DFT results

Calculations on ordered In2.5Ga0.5S4 in I-4 (under 2 GPa pressure) with PET-OMAD-S (machine-learned potential) (remark: without LO-TO splitting) yield a highest zone-center phonon of 328 cm⁻¹. Calculations on NiFePt2Ca4N2 in I4/mmm with PBEsol (remark: without LO-TO splitting) yield a highest zone-center phonon of 873 cm⁻¹.